Computed values

| compound | system | theory | remark | result |
|---|---|---|---|---|
| gas-phase reaction Rh(Me-amd)3 + NH3 → Rh(NH2)(Me-amd)2 + HMe-amd | Me-amd: N,N'-dimethylacetamidinato | r2SCAN-D4//PBE0-D3(BJ) | not checked against measurements; the saddle lies below the separated products; the reactants first form a complex; the barrier from the reactants' complex may be much higher | one-step activation enthalpy at 298 K relative to the separated reactants -38.0 kJ/mol |
| the gas-phase reaction Mo(O)HCl2 → MoOCl + HCl | - | ωB97M-V//PBE0-D3(BJ) | not checked against measurements; the saddle lies below the separated products; unsure, as CCSD(T) disagrees; the products need a change of spin | one-step enthalpy of the transition state relative to the reactants at 298 K 207.2 kJ/mol; ΔG^‡ for one step at 298 K, 1 bar 203 kJ/mol; ΔG^‡ for one step at 500 K, 1 bar 201 kJ/mol; ΔG^‡ for one step at 700 K, 1 bar 200 kJ/mol |
| the gas-phase reaction SnMe3(OiPr) → SnMe3(OH) + propene | - | PBE0-D3(BJ) | not checked against measurements | one-step enthalpy of the transition state relative to the reactants at 298 K 247.8 kJ/mol; entropy change from reactants to transition state at 298 K and 1 bar, one step 9 J/(mol K) |
| the gas-phase reaction Mg(iPr)2 → MgH(iPr) + propene | - | r2SCAN-D4//PBE0-D3(BJ) | not checked against measurements | one-step enthalpy of the transition state relative to the reactants at 298 K 109.2 kJ/mol |
| gas-phase reaction Al(iPr-amd)Cl2 → AlHCl2 + CH3CH(CH3)NC(CH3)NC(CH3)CH3 | iPr-amd: N,N'-diisopropylacetamidinate | CCSD(T)//PBE0-D3(BJ) | the same calculation in ωB97M-V missed its lab check on main-group barriers; the saddle lies below the separated products; a bond opens before this saddle, over an unknown barrier | Eyring activation enthalpy at 298 K (single step) 191.3 kJ/mol |
| reaction WCl5(g) + SiH2Cl2(g) → W(SiHCl2)Cl4(g) + HCl(g) | - | r2SCAN-D4//ωB97X-D3(BJ) | not checked against measurements; strong spin-orbit coupling is left out | Δ‡H at 298 K (doublet PES, referenced to separated reactants) 108.8 kJ/mol |
| the gas-phase reaction Se(OiPr)2 + H2O → Se(OH)(OiPr) + iPrOH | - | PBE0-D3(BJ) | not checked against measurements; the barrier from the reactants' complex may be much higher | one-step activation enthalpy at 298 K relative to the separated reactants 111.7 kJ/mol; single-step activation entropy from isolated reactants at T = 298 K, p = 1 bar -151 J/(mol K) |
| the gas-phase reaction HfH4 + H2S → HfH3(SH) + H2 | - | ωB97M-V//PBE0-D3(BJ) | not checked against measurements; the reactants first form a complex; the barrier from the reactants' complex may be much higher | one-step activation enthalpy at 298 K relative to the separated reactants -20.9 kJ/mol; apparent Gibbs free energy barrier of the single step at 298 K and 1 bar, relative to infinitely separated reactants 13 kJ/mol; apparent Gibbs free energy barrier of the single step at 500 K and 1 bar, relative to infinitely separated reactants 36 kJ/mol; apparent Gibbs free energy barrier of the single step at 700 K and 1 bar, relative to infinitely separated reactants 59 kJ/mol |
| gas-phase reaction Si(CH3)3(N(CH3)2) → SiH(CH3)3 + CH3NCH2 | - | r2SCAN+rVV10//PBE0-D3(BJ) | the same calculation in ωB97M-V missed its lab check on main-group barriers | Eyring activation enthalpy at 298 K (single step) 321.1 kJ/mol |
| gas-phase reaction SiMe(NMe2)3 + HF → SiMeF(NMe2)2 + HNMe2 | - | CCSD(T)//PBE0-D3(BJ) | not checked against measurements; the barrier from the reactants' complex may be much higher | one-step activation enthalpy at 298 K relative to the separated reactants 24.4 kJ/mol |
| the gas-phase oxidative addition RhH(CO)3 + NH3 → RhH2(NH2)(CO)3 | - | CCSD(T)//ωB97X-D3(BJ) | the same calculation in ωB97M-V missed its lab check on activation energies; its basis overbinds saddles with such heavy atoms, so the barrier is probably too low | enthalpy of the singlet transition state relative to the separated reactants at 298 K 140.9 kJ/mol |
| MoF6 + N2H4 → Mo(NH2NH)F5 + HF (gas-phase protonolysis) | - | CCSD(T)//ωB97X-D3(BJ) | the same calculation in ωB97M-V missed its lab check on activation energies; its basis overbinds saddles with such heavy atoms, so the barrier is probably too low | enthalpy of the singlet transition state relative to the separated reactants at 298 K 18.0 kJ/mol |
| the gas-phase reaction Co(acac)2 + H2 → CoH(acac) + Hacac | acac: acetylacetonato | PBE0-D3(BJ) | not checked against measurements; the saddle lies below the separated products; oxidative addition wasn't searched | one-step activation enthalpy at 298 K relative to the separated reactants 114.5 kJ/mol; single-step activation entropy from isolated reactants at T = 298 K, p = 1 bar -92 J/(mol K) |
| gas-phase reaction Zn(nBu)Cl → ZnHCl + C4H8 | C4H8: 1-butene | CCSD(T)//PBE0-D3(BJ) | not checked against measurements | one-step enthalpy of the transition state relative to the reactants at 298 K 197.9 kJ/mol |
| gas-phase reaction Sn(OtBu)4 + NH3 → Sn(NH2)(OtBu)3 + tBuOH | - | ωB97M(2)//PBE0-D3(BJ) | not checked against measurements; the barrier from the reactants' complex may be much higher | one-step activation enthalpy at 298 K relative to the separated reactants 36.6 kJ/mol |
| gas-phase formation of TiClI3 and SiH2ClI from TiI4 and SiH2Cl2 via ligand exchange | - | ωB97M-V//ωB97X-D3(BJ) | not checked against measurements | enthalpy of the singlet transition state relative to the separated reactants at 298 K 103.1 kJ/mol |
| the gas-phase reaction SiCl3(NEt2) → SiCl3(NHEt) + C2H4 | - | CCSD(T)//PBE0-D3(BJ) | not checked against measurements | one-step enthalpy of the transition state relative to the reactants at 298 K 306.6 kJ/mol |
| the gas-phase reaction SiF3(NHiPr) → SiHF3 + HN=CMe2 | - | PBE0-D3(BJ) | not checked against measurements | one-step enthalpy of the transition state relative to the reactants at 298 K 278.5 kJ/mol; entropy change from reactants to transition state at 298 K and 1 bar, one step -13 J/(mol K) |
| gas-phase reaction AsH2(hmds) → AsH + SiMe3(NHSiMe3) | hmds: bis(trimethylsilyl)amido | CCSD(T)//PBE0-D3(BJ) | not checked against measurements; the products need a change of spin | one-step enthalpy of the transition state relative to the reactants at 298 K 179.6 kJ/mol |
| gas-phase abstraction Co(tmeda)Cl2 + H → Co(CH3N(CH2)CH2CH2N(CH3)CH3)Cl2 + H2 | tmeda: tetramethylethylenediamine | r2SCAN-D4//ωB97X-D3(BJ) | the same calculation in ωB97M-V missed its lab check on activation energies; spin-contaminated | Δ‡H at 298 K (triplet PES, referenced to separated reactants) -10.3 kJ/mol |
| gas-phase oxidative addition Rh(C2H4)Cp + CH4 → RhH(C2H4)(CH3)Cp | - | r2SCAN-D4//ωB97X-D3(BJ) | the same calculation in ωB97M-V missed its lab check on activation energies | enthalpy of the singlet transition state relative to the separated reactants at 298 K -19.2 kJ/mol |
| gas-phase reaction In(NEt2)3 + NH3 → In(NH2)(NEt2)2 + HNEt2 | - | ωB97M(2)//PBE0-D3(BJ) | not checked against measurements; the saddle lies below the separated products; the reactants first form a complex; the barrier from the reactants' complex may be much higher | one-step activation enthalpy at 298 K relative to the separated reactants -24.2 kJ/mol |
| gas-phase reaction Sc(OtBu)3 + NH3 → Sc(NH2)(OtBu)2 + tBuOH | - | PBE0-D3(BJ) | not checked against measurements; the saddle lies below the separated products; the reactants first form a complex; the barrier from the reactants' complex may be much higher | one-step activation enthalpy at 298 K relative to the separated reactants -37.4 kJ/mol; single-step activation entropy from isolated reactants at T = 298 K, p = 1 bar -187 J/(mol K) |
| gas-phase reaction ZnI2 + H2S → ZnI(SH) + HI | - | CCSD(T)//PBE0-D3(BJ) | not checked against measurements; the saddle lies below the separated products; the barrier from the reactants' complex may be much higher | one-step activation enthalpy at 298 K relative to the separated reactants 53.2 kJ/mol |
| the gas-phase reaction Al(CH3CH(CH3)O)(CH3)2 + Si(OH)(CH3)(OSiH3)2 → Al(OSi(CH3)(OSiH3)2)(CH3CH(CH3)O)(CH3) + CH4 | second reactant: a molecular model of a silanol beside a methyl; surface modeled: a low-k organosilicate | r2SCAN-D4//ωB97X-D3(BJ) | not checked against measurements | enthalpy of the singlet transition state relative to the separated reactants at 298 K -56.2 kJ/mol |
| gas-phase reaction Al(CH3CH(CH2)CH3)I2 → Al(CH3)I2 + CH3CHCH2 | - | CCSD(T)//PBE0-D3(BJ) | the same calculation in ωB97M-V missed its lab check on main-group barriers | Eyring activation enthalpy at 298 K (single step) 153.7 kJ/mol |
| the gas-phase reaction La(OMe)3 → LaH(OMe)2 + HCHO | - | PBE0-D3(BJ) | not checked against measurements; the saddle lies below the separated products; a lower saddle may have been missed | one-step enthalpy of the transition state relative to the reactants at 298 K 206.4 kJ/mol; entropy change from reactants to transition state at 298 K and 1 bar, one step 0 J/(mol K) |
| gas-phase reaction Te(SiMe3)2 + NH3 → Te(SiMe3)(NH2) + SiHMe3 | - | r2SCAN-D4//PBE0-D3(BJ) | not checked against measurements; the barrier from the reactants' complex may be much higher | one-step activation enthalpy at 298 K relative to the separated reactants 288.5 kJ/mol |
| gas-phase silylation InCp + SiH4 → In(SiH3) + CpH | - | PBE0-D3(BJ)//ωB97X-D3(BJ) | not checked against measurements | enthalpy of the singlet transition state relative to the separated reactants at 298 K 171.1 kJ/mol |
| the gas-phase reaction Al(CH3CH(CH3)O)Cl2 → Al(CH3)Cl2 + CH3CHO | - | r2SCAN+rVV10//PBE0-D3(BJ) | the same calculation in ωB97M-V missed its lab check on main-group barriers; the saddle lies below the separated products | Eyring activation enthalpy at 298 K (single step) 121.4 kJ/mol |
| gas-phase reaction H2O + SiCl(OSiH3)3 → HCl + Si(OH)(OSiH3)3 | second reactant: a molecular model of a chloride; surface modeled: silica | PBE0-D3(BJ)//ωB97X-D3(BJ) | not checked against measurements | enthalpy of the singlet transition state relative to the separated reactants at 298 K 65.1 kJ/mol |
| gas-phase reaction ZnCl(NHEt) → ZnHCl + HN=CHMe | - | ωB97M(2)//PBE0-D3(BJ) | not checked against measurements | one-step enthalpy of the transition state relative to the reactants at 298 K 174.8 kJ/mol |